DFT results

According to MVS, a 2D slab of CdClI (No. 11) (1 layer) has an E_vac − E_VBM of 7.09 eV.
According to HSE06 hybrid DFT, the (100) surface of MgBeZn2O4 (I-42m) (4.4 Å film) has an E_vac − E_VBM of 6.40 eV.